DFT results

compound & symmetry & system & experimental value & method & remark & result \\
\hline
La₂CaSnO₆ & No. 148 & - & - & r2SCAN & - & single-crystal elastic constant C33 173.3 GPa; single-crystal elastic constant C44 48.12 GPa; polycrystalline Poisson's ratio ν (Hill average) 0.285; polycrystalline longitudinal elastic wave velocity vl 5.532 km/s; vt (polycrystal) 3.033 km/s; Debye temperature from elastic constants 412.5 K \\
K₂Ca₂BiAs & No. 99 & +1.5% biaxial strain in the (001) plane, other dimensions held & - & LDA & - & theoretical minimum vertical band gap 1.232 eV \\
MnB2 & P63/mmc & on the lattice of WB2 & unstrained MnB2 (P6/mmm): band gap 0 eV (a metal, no gap) & HSE06 & - & theoretical electronic band gap 0.00 eV \\
Mg₃Zn₄O₇ & No. 160 & +3% biaxial strain in the (0001) plane, other dimensions held & - & HISS & - & theoretical electronic band gap 3.74 eV \\
Cs₂GeCl₅Br & No. 107 & +0.8% uniaxial strain along [110] & - & HSE06 & - & atomic volume 33.2 Å3/atom \\
ScBiS₂ & No. 15 & -1.6% uniaxial strain along [010] & - & MACE-MPA-0 (machine-learned potential) & without LO-TO splitting & highest Γ-point phonon frequency 329 1/cm \\
Nb₆Cu₃Ag & No. 38 & -1.5% biaxial strain in the (010) plane & - & SG4 & - & theoretical electronic band gap 0.00 eV \\
Cs₂CdZrO₄ & No. 82 & - & - & r²SCAN+D3(BJ) & - & theoretical electronic band gap 3.57 eV \\